DFT results

| formula | symmetry | case | functional | formation energy from the elements [eV/atom] |
|---|---|---|---|---|
| W4S9 | Amm2, no. 38 | NM calculation | r2SCAN+rVV10 | -0.7 |
| NiFeAl2S5 | P222_1, no. 17 | - | r2SCAN+rVV10 | -0.9 |
| LaNb3Te3O18 | P-3m1, no. 164 | - | PBEsol | -1.9 |
| CrWO4 | I4_1md, no. 109 | - | HSE06 | -2.1 |
| YTi2N2 | Immm | - | r2SCAN | -1.6 |
| LaTiVN4 | Pna2_1, no. 33 | - | r2SCAN | -1.5 |
| Pt3P4 | R-3m, no. 166 | - | r2SCAN+rVV10 | -0.4 |
| delafossite CuInO2 | R-3m, no. 166 | - | r2SCAN+U+rVV10 | -1.4 |
| Cr2Ge3O10 | Cm, no. 8 | - | r2SCAN+rVV10 | -2.0 |
| KLi2Ca4Fe8As8P4 | C2/m, no. 12 | - | r2SCAN | -0.7 |
| LaCr3As3 | P2_1/m, no. 11 | - | HSE06+D3 | -0.7 |
| Th3IrH4O4 | P4/mbm, no. 127 | - | r2SCAN+rVV10 | -2.3 |
| LaRuSiO5 | P2_1, no. 4 | NM calculation | r2SCAN | -2.6 |
| SrYSnSb3 | P3m1, no. 156 | - | r2SCAN | -0.8 |
| TiW2O7 | P-1, no. 2 | - | r2SCAN+U+rVV10 | -2.5 |
| CsAg5Te3 | P42/mnm | - | HSEsol | -0.4 |